Calculated properties

Crystal	Space group	Method	Result
La$_4$FeIr$_5$	C2	r2SCAN	crystallographic density D$_x$ 11.98 g/cm^3; E$_{compound}$ − E$_{competing}$ phases 113 meV/atom; atomization energy per atom 6.20 eV atom⁻¹; N(E$_F$) 0.60 per eV per atom
Pd$_5$Sb	Cmmm	r2SCAN	crystallographic density D$_x$ 11.50 g/cm^3; E$_{compound}$ − E$_{competing}$ phases 23 meV/atom; atomization energy per atom 4.13 eV atom⁻¹; N(E$_F$) 0.54 per eV per atom
Cu16InB15S32	P-4	B3LYP	crystallographic density D$_x$ 3.95 g/cm^3; E$_{compound}$ − E$_{competing}$ phases 79 meV/atom
LiMg$_4$AlV$_4$O$_{10}$	P$\bar{1}$	r2SCAN+U	crystallographic density D$_x$ 4.36 g/cm^3; E$_{compound}$ − E$_{competing}$ phases 38 meV/atom
InWO$_3$	Fd$\bar{3}$m	r2SCAN	crystallographic density D$_x$ 8.03 g/cm^3; atomization energy per atom 5.56 eV atom⁻¹; N(E$_F$) 0.517 per eV per atom
Ni3Al2Si3	Pmmn	r2SCAN	crystallographic density D$_x$ 5.06 g/cm^3; E$_{compound}$ − E$_{competing}$ phases 7 meV/atom; atomization energy per atom 4.92 eV atom⁻¹; N(E$_F$) 0.21 per eV per atom
MnCo$_5$Pt$_4$	C2/m	r2SCAN	crystallographic density D$_x$ 14.24 g/cm^3; E$_{compound}$ − E$_{competing}$ phases 76 meV/atom; atomization energy per atom 5.15 eV atom⁻¹; N(E$_F$) 0.65 per eV per atom
AlSiCN	P3m1	r2SCAN+rVV10	crystallographic density D$_x$ 3.18 g/cm^3; atomization energy per atom 5.76 eV atom⁻¹
La$_3$Y$_2$Ge$_3$	P6$_3$/mcm	r2SCAN	crystallographic density D$_x$ 5.95 g/cm^3; atomization energy per atom 4.79 eV atom⁻¹; N(E$_F$) 0.605 per eV per atom
Li$_3$BiO$_3$	R$\bar{3}$	r2SCAN+rVV10	crystallographic density D$_x$ 5.08 g/cm^3; E$_{compound}$ − E$_{competing}$ phases 64 meV/atom; atomization energy per atom 4.03 eV atom⁻¹
V3Ni	Pm-3n	r2SCAN	crystallographic density D$_x$ 7.03 g/cm^3; E$_{compound}$ − E$_{competing}$ phases -41 meV/atom; atomization energy per atom 4.84 eV atom⁻¹; N(E$_F$) 0.96 per eV per atom
LuWO$_5$	C2/c	r2SCAN+U	crystallographic density D$_x$ 5.78 g/cm^3; E$_{compound}$ − E$_{competing}$ phases 234 meV/atom
(AsF$_5$)$_{15}$(COF$_4$)	Cm	r2SCAN+D4	crystallographic density D$_x$ 3.25 g/cm^3; E$_{compound}$ − E$_{competing}$ phases 22 meV/atom
Cs$_3$In$_2$Sb$_3$	Cmcm	r2SCAN	crystallographic density D$_x$ 5.03 g/cm^3; E$_{compound}$ − E$_{competing}$ phases 32 meV/atom; atomization energy per atom 2.34 eV atom⁻¹
Y$_7$Ga$_{16}$Pb	P6/mmm	r2SCAN	crystallographic density D$_x$ 6.34 g/cm^3; E$_{compound}$ − E$_{competing}$ phases 38 meV/atom; atomization energy per atom 3.85 eV atom⁻¹; N(E$_F$) 0.29 per eV per atom
ScZr3C3O	Amm2	r2SCAN	crystallographic density D$_x$ 6.06 g/cm^3; E$_{compound}$ − E$_{competing}$ phases 44 meV/atom; atomization energy per atom 7.39 eV atom⁻¹; N(E$_F$) 0.21 per eV per atom
SrLa$_3$Al$_8$	R3m	r2SCAN	crystallographic density D$_x$ 4.41 g/cm^3; E$_{compound}$ − E$_{competing}$ phases 7 meV/atom; atomization energy per atom 4.00 eV atom⁻¹; N(E$_F$) 0.65 per eV per atom
CuSc$_3$O$_6$	Ia$\bar{3}$	r2SCAN	crystallographic density D$_x$ 4.28 g/cm^3; E$_{compound}$ − E$_{competing}$ phases 76 meV/atom; atomization energy per atom 6.28 eV atom⁻¹
Mg$_2$Zn$_3$TeS$_4$	P2$_1$	r2SCAN	crystallographic density D$_x$ 3.70 g/cm^3; E$_{compound}$ − E$_{competing}$ phases 42 meV/atom; atomization energy per atom 3.32 eV atom⁻¹
Ba16Cu7ThHfTe7O48	Amm2	r2SCAN+U	crystallographic density D$_x$ 7.00 g/cm^3; E$_{compound}$ − E$_{competing}$ phases 27 meV/atom
CaNi$_2$As$_2$	I4/mmm	r2SCAN	crystallographic density D$_x$ 6.25 g/cm^3; E$_{compound}$ − E$_{competing}$ phases -20 meV/atom; atomization energy per atom 4.15 eV atom⁻¹; N(E$_F$) 0.46 per eV per atom
Bi$_7$SbO$_{12}$	P1	r2SCAN	crystallographic density D$_x$ 8.61 g/cm^3; E$_{compound}$ − E$_{competing}$ phases 27 meV/atom; atomization energy per atom 3.89 eV atom⁻¹
Sr2(SeO4)2·H2O	P3121	r2SCAN	crystallographic density D$_x$ 3.68 g/cm^3; E$_{compound}$ − E$_{competing}$ phases 22 meV/atom; atomization energy per atom 4.26 eV atom⁻¹
BaGeC	R$\bar{3}$m	r2SCAN	crystallographic density D$_x$ 4.76 g/cm^3; E$_{compound}$ − E$_{competing}$ phases 177 meV/atom; atomization energy per atom 4.83 eV atom⁻¹; N(E$_F$) 0.04 per eV per atom
PtSbAs	Pca2$_1$	r2SCAN+rVV10	crystallographic density D$_x$ 10.71 g/cm^3; E$_{compound}$ − E$_{competing}$ phases 23 meV/atom; atomization energy per atom 4.53 eV atom⁻¹
HfPt$_2$Zn	Fm$\bar{3}$m	r2SCAN	crystallographic density D$_x$ 16.15 g/cm^3; E$_{compound}$ − E$_{competing}$ phases 67 meV/atom; atomization energy per atom 5.72 eV atom⁻¹; N(E$_F$) 0.43 per eV per atom
Sc$_7$PbB$_{12}$Bi	Pmm2	r2SCAN+rVV10	crystallographic density D$_x$ 5.50 g/cm^3; E$_{compound}$ − E$_{competing}$ phases 68 meV/atom; atomization energy per atom 6.08 eV atom⁻¹; N(E$_F$) 0.35 per eV per atom
Mg$_4$Rh$_6$GaP$_6$	Im$\bar{3}$m	PBEsol	crystallographic density D$_x$ 6.43 g/cm^3; E$_{compound}$ − E$_{competing}$ phases 48 meV/atom; N(E$_F$) 0.32 per eV per atom
CaYPt	Pnma	r2SCAN	crystallographic density D$_x$ 6.88 g/cm^3; E$_{compound}$ − E$_{competing}$ phases 10 meV/atom; atomization energy per atom 4.88 eV atom⁻¹; N(E$_F$) 0.84 per eV per atom
TiWFe$_4$BeSi	I4$_1$md	r2SCAN	crystallographic density D$_x$ 9.13 g/cm^3; E$_{compound}$ − E$_{competing}$ phases 157 meV/atom; atomization energy per atom 5.14 eV atom⁻¹
La$_2$Os$_3$B$_5$	C2	r2SCAN+rVV10	crystallographic density D$_x$ 10.57 g/cm^3; atomization energy per atom 6.87 eV atom⁻¹; N(E$_F$) 0.376 per eV per atom
MoB$_2$O$_6$	P2/c	r2SCAN	crystallographic density D$_x$ 3.13 g/cm^3; E$_{compound}$ − E$_{competing}$ phases 38 meV/atom; atomization energy per atom 6.19 eV atom⁻¹